{"compound": "Ti2PtNiSi2", "space_group": "R3m", "system": "neutral Ti vacancy (10-fold site), 24-atom cell, from the pure elements", "method": "HSE06", "remark": "doubtful: it includes the strain energy of another functional's geometry", "formation energy [eV]": 5.17}
{"compound": "NiSbO₂", "space_group": "C222₁", "system": "Ni_Sb×, vs. pure elements, 32 atoms/cell", "method": "PBEsol", "formation energy [eV]": 1.66}
{"compound": "Mg₉AgIn₂", "space_group": "P4/mmm", "system": "Hg_In, 1/8 substitution", "method": "AM05", "density of states within about 0.4 eV of the Fermi level [states/eV per atom]": 0.414}
{"compound": "HfTiSnS₆", "space_group": "R3", "system": "freestanding sheet, 1 layer thick", "method": "HSE06+D3(BJ)", "remark": "doubtful: it includes the strain energy of another functional's geometry", "formation energy [eV per atom]": -1.15}
{"compound": "MgZnSe2", "space_group": "Pmc21", "system": "(010) surface, 21.3 Å film", "method": "HSE06", "calculated smallest direct gap [eV]": 2.984}
{"compound": "Cs2HgF5", "space_group": "P4/mmm", "method": "r²SCAN+D3(BJ)-ATM+SOC", "density of states within about 0.4 eV of the Fermi level [states/eV per atom]": 0.436}
{"compound": "TaNb₁₄Sb", "space_group": "P4/mmm", "system": "Va_Nb× (site 5 of 5), simulation box of 32 atoms", "method": "HSE06", "density of states within about 0.4 eV of the Fermi level [states/eV per atom]": 0.874}
{"compound": "Pb₃O₄", "space_group": "P4₂/mbc", "method": "LDA", "remark": "doubtful: it includes the strain energy of another functional's geometry", "formation energy [eV per atom]": -1.30, "observed": "formation enthalpy = -171.7 kcal/mol (red lead, 298 K)"}
{"compound": "HfZr₂N₃", "space_group": "P6̄m2", "system": "Va_Hf×, vs. pure elements, 48 atoms/cell", "method": "PET-OMAD-S (machine-learned potential)", "formation energy [eV]": 4.99}
{"compound": "BaSrPbF₆", "space_group": "Imm2", "method": "r2SCAN", "mean distance from Sr to its 8 nearest neighbours [Å]": 2.534}
{"compound": "bulk Janus 2H-MoSSe", "system": "freestanding sheet, 1 layer thick", "method": "SCAN", "electron effective mass [electron masses]": 0.47}
{"compound": "Cu3In7", "space_group": "Im-3m", "method": "PBEsol", "density of states within about 0.4 eV of the Fermi level [states/eV per atom]": 0.393}
{"compound": "ScNiAl₂ (001)", "space_group": "Cmcm", "system": "d_slab = 16.6 Å", "method": "r2SCAN", "density of states within about 0.2 eV of the Fermi level [states/eV per atom]": 0.474}
{"compound": "Sr₄Li₃AgTe₄F₄", "space_group": "I4̄2m", "method": "HSE06", "density [g/cm³]": 4.951, "mean distance to the nearest neighbour [Å]": 2.642, "lattice constant a [Å]": 6.110, "lattice constant c [Å]": 19.15, "mean distance from Li to its 8 nearest neighbours [Å]": 2.915, "mean distance from Ag to its 8 nearest neighbours [Å]": 2.946}
{"compound": "Hg₂Zn₃Se₂S₂Te", "space_group": "Pm", "method": "PET-OMAD-S (machine-learned potential)", "bulk modulus [GPa]": 56}
{"compound": "Mg₃HfNi₄ (110)", "space_group": "P4/mmm", "system": "d_slab = 8.7 Å", "method": "HISS", "work function [eV]": 3.91}
{"compound": "CsCl-type CaPd", "space_group": "Pm-3m", "system": "(110) surface, 12.3 Å film", "method": "HISS", "remark": "doubtful", "density of states within about 0.2 eV of the Fermi level [states/eV per atom]": 0.332}
{"compound": "Ir₅Sn₇", "space_group": "I4mm", "system": "Bi_Sn (site 1 of 3), 1/21 substitution", "method": "PBEsol", "density of states within about 0.4 eV of the Fermi level [states/eV per atom]": 0.365}
{"compound": "Cs3KCl4", "space_group": "Cmmm", "method": "r2SCAN", "calculated widest gap near the Fermi level [eV]": 5.383, "calculated gap between filled and empty levels [eV]": 5.383}
{"compound": "Ac4Cu2Ag2O4SeS3", "space_group": "Fmm2", "method": "HSE06", "volume [Å³ per atom]": 19.8}
{"compound": "Ge₃Si₄C₃", "space_group": "Cm", "method": "HSE06", "remark": "doubtful: it includes the strain energy of another functional's geometry", "formation energy [eV per atom]": 0.27}
{"compound": "CoNi₃Al₃ (100)", "space_group": "Imm2", "system": "d_slab = 4.0 Å", "method": "HSE06", "remark": "doubtful: the cells may be in different spin or electronic states, so their differences needn't come from the stated change", "work function [eV]": 4.30}
{"compound": "Hg₃Zn₃S₄Se₂", "space_group": "Cm", "method": "r2SCAN", "lattice constant a [Å]": 15.02, "lattice constant b [Å]": 4.023, "lattice constant c [Å]": 9.748}
{"compound": "ZrNi₈Zn₃", "space_group": "P3m1", "system": "Va_Ni× (site 1 of 4), simulation box of 36 atoms", "method": "r²SCAN+rVV10", "density of states within about 0.4 eV of the Fermi level [states/eV per atom]": 0.931}